Computed values

DFT-PBEsol predicts that a hexagonal Bi2 Pd1 Y6(10-10) slab [P-62m] (7.2 Å film) has a calculated bandgap energy of 0.0 eV.
DFT-HSE06 gives a (11-20) film of PtPdNi2 (about 8 Å thick, with Co for the outermost Pd) a calculated bandgap energy of 0.0 eV.
TM gives tetragonal ordered SnS0.2Se0.8 [I4/mmm] a calculated bandgap energy of 0.0 eV.
r²SCAN+SOC predicts that a rhombohedral Mg1 Pd4 Sn2(0001) slab [R-3m] (21.7 Å film) has a calculated bandgap energy of 0.0 eV.
DFT-HSE06 gives a cubic Br3 Cs1 In1(110) slab [Fm-3m] (12.1 Å film) a calculated bandgap energy of 1.5 eV.
HSE12s gives a (110) slab of Fe2 V1 W1 (about 8 Å thick) a calculated bandgap energy of 0.0 eV.
vdW-DF-C09 gives rhombohedral Ag1 Pt4 [R-3m] a calculated bandgap energy of 0.0 eV.
HSEsol gives an orthorhombic ordered Cd0.8Hg0.2S0.8Te0.2(100) slab [Imm2] (8.5 Å film) a calculated bandgap energy of 1.6 eV.
DFT-HSE06 predicts that a monoclinic Ba1 Cs2 I4(001) slab [C2/m] (9.3 Å film) has a calculated bandgap energy of 4.4 eV.
HISS+SOC gives orthorhombic O4 Pd1 Sr2 [Pbam] a calculated bandgap energy of 3.1 eV.
HSEsol predicts that a tetragonal Al1 Ru3 Ta4(110) slab [P4/mmm] (10.6 Å film) has a calculated bandgap energy of 0.0 eV.
TM predicts that the (100) surface of TiCu3 [Pmmn] (8.5 Å film) has a calculated bandgap energy of 0.0 eV.